Compound; Symmetry; Functional; Computed band-gap energy [eV]
Cd2Hg4S3Se3; Cm; HSE06; 0.6